chalcopyrite As2CdSn (I-42d) was studied in r²SCAN+rVV10, where its modulus of rigidity equals 25 GPa and its tensile modulus equals 66 GPa. As measured, it has a Young's modulus of 75.3 GPa.
In6LaY (P4/mmm) was studied in r²SCAN, where its modulus of rigidity equals 29 GPa and its tensile modulus equals 75 GPa.
Br6HfK2 (P21/c) was studied in r²SCAN+rVV10, where its modulus of rigidity equals 6 GPa and its tensile modulus equals 16 GPa.
Hg2MnTh6 (P-62m) was studied in r²SCAN, where its modulus of rigidity equals 24 GPa and its tensile modulus equals 63 GPa.
Within r²SCAN+rVV10, BaIn (R-3m) is found to have a modulus of rigidity of 10 GPa and a tensile modulus of 25 GPa.
Within r²SCAN, O48RuSc23Y8 (P2) is found to have a modulus of rigidity of 78 GPa and a tensile modulus of 203 GPa.
Within r²SCAN+rVV10, ThFe2SiC (Cmcm) is found to have a modulus of rigidity of 92 GPa and a tensile modulus of 228 GPa.
Within GGA-PBEsol, AlB2-type B2Nb is found to have a modulus of rigidity of 219 GPa and a tensile modulus of 530 GPa. Experimentally, B2Nb (P6/mmm) has a Young's modulus of 637 GPa (298 K).
Within r²SCAN+rVV10, Hf3N (R-3c) is found to have a modulus of rigidity of 90 GPa and a tensile modulus of 228 GPa.
Nb3Ni2Si (Fd-3m) was studied in GGA-PBEsol, where its modulus of rigidity equals 62 GPa and its tensile modulus equals 168 GPa.
Within r²SCAN+rVV10, Li2Se2 (P-1) is found to have a modulus of rigidity of 15 GPa and a tensile modulus of 39 GPa.
Co3HgMg4O32P8Sr4 (P1) was studied in r²SCAN+U, where its modulus of rigidity equals 38 GPa and its tensile modulus equals 100 GPa.